| Formula | Space group | Theory | Result |
|---|---|---|---|
| HfZrO4 | P-4m2 | r2SCAN+SOC | lowest optical phonon at the zone centre (negative if imaginary) 75.81 cm⁻¹ |
| ordered MgS0.5Se0.25Te0.25 | P3m1 | LDA | energy of formation -1.18 eV/atom |